DFT results

According to DFT-LDA, GaAl3Ge4Se4 in R-3m has a formation energy of -0.44 eV/atom.
At the r2SCAN+rVV10 level, AlCoCl6 in C2/m shows a volume of 20.9 Å³/atom.
According to DFT (PBEsol), ZnPr2Si in P4/mmm has a density of 7.046 g/cm³, a mean distance to the nearest neighbour of 3.073 Å, a lattice constant a of 4.803 Å, a lattice constant c of 3.834 Å and a mean distance from the Pr site to its 14 nearest neighbours of 3.274 Å.
At the SevenNet-l3i5 (machine-learned potential) level, AlPtYGe in Cmcm (remark: doubtful: it relaxed to a cell whose proportions differ from the given one's by over 8%) shows a lowest optical phonon at the zone centre (negative if imaginary) of 52.91 cm⁻¹.